PET-OMat-S (machine-learned potential) gives ZrTaInC (P-6m2) a lowest zone-center optical phonon frequency (negative if imaginary) of 52.77 cm⁻¹.